zinc-blende ZnTe, (001) biaxial strain, ε = -0.5% by LDA → E_strain 0.323 meV/atom, mean in-plane normal stress in the tension-positive convention -0.375 GPa